Simulation summary

an O vacancy with added 2 H near the interface of SiO2 on Si0.5Ge0.5(001) strained to Si, 0.3 Å into the Si0.5Ge0.5 from interface 1; HSE06 hybrid DFT (remark: one site in one model; one charge is only metastable; this method missed its lab check); +2/+1 trap level above the Si₀.₅Ge₀.₅ valence band edge -0.09 eV; +2/0 trap level above the Si₀.₅Ge₀.₅ valence band edge -1.22 eV; +1/0 trap level above the Si₀.₅Ge₀.₅ valence band edge -2.34 eV